Calculated properties

Compound  Case  Theory  Remark  Result
clean (100)-oriented TiN surface  reaction RuCpEt(CO)2 → Ru(C5H5)Et(CO)* + CO* (RuCpEt(CO)2 = dicarbonyl(cyclopentadienyl)(ethyl)ruthenium) at a full inhibitor layer of bis(dimethylamino)dimethylsilane (bound by SiMe2(NMe2)2 → SiC4H12N* + C2H6N*; 1.1 per nm²), 1.78 nm² surface unit cell  rev-vdW-DF2//r2SCAN+rVV10  not checked against measurements; from a constrained structure, not a true saddle  energy of the transition state with respect to the separated reactants 0.80 eV; inhibitor-induced shift in transition-state energy (inhibited minus uninhibited surface, each at its best site) 0.99 eV
hydroxylated monoclinic HfO2(-111), with 2.3 terminal OH and 2.3 bridging OH per nm²  reaction Ru(tmm)(CO)3 → RuC7H6O3* (in which the surface's O-H bond parts; Ru(tmm)(CO)3 = tricarbonyl(trimethylenemethane)ruthenium) at a full inhibitor layer of (dimethylamino)trimethylsilane (bound by SiMe3(NMe2) + H* → SiC3H9* + C2H7N; 3.1 per nm²), less one molecule per cell,, 1.31 nm² cell, gas at 10 Pa  transition-state theory on ωB97M-V//r2SCAN+rVV10  not checked against measurements; the product can fall back, so it assumes a further step that takes 1 s; the reference layer relaxed to a lower form; with estimated vibrations  log10 of the site-normalized net reaction rate in s⁻¹ at 150 °C, with competing channels neglected -9.6; log10 of the site-normalized net reaction rate in s⁻¹ at 250 °C, with competing channels neglected -10.7; log10 of the site-normalized net reaction rate in s⁻¹ at 350 °C, with competing channels neglected -11.4